Simulation summary

[mBJ] Cd2Zn3O5 (R3m): theoretical band gap = 1.24 eV; vs measured: Cd0.4Zn0.6O (alloy, wurtzite, P63mc): optical gap 2.95 eV (direct, electrodeposited polycrystalline film, optical transmission)
[HISS] AgSn₂ (#140): theoretical band gap = 0.00 eV
[DFT (PBEsol)] B₂Mo (#141): theoretical band gap = 0.00 eV; vs measured: B2Mo (phase not stated): band gap 0 eV (a metal, no gap)
[HSE06 hybrid DFT] In2Al4P3Sb3 (P3m1), -2% biaxial strain in the (11-20) plane: theoretical band gap = 0.17 eV
[PBEsol+SOC] YAgGa2Al (I-4m2): theoretical band gap = 0.00 eV
[DFT-LDA] Cu₈PdPt (#83): theoretical band gap = 0.00 eV
[HSE06 hybrid DFT] Al5P3Sb2 (R3m): theoretical band gap = 0.79 eV
[RS-DDH] F₂O₃Te₂ (#2), +1% equibiaxial strain in (001): theoretical band gap = 5.48 eV